Calculated properties

Compound & Symmetry & Case & Functional & Result & observed \\
\hline
In$_{2}$Al$_{2}$AsSb$_{3}$ & No. 25 & -1.6% (100) biaxial strain & PBEsol & average electron effective mass 0.06 mₑ & - \\
rocksalt potassium chloride & No. 225 & - & r2SCAN & melting temperature T$_{m}$ 945.6 K & melting point = 776 °C (sylvite) \\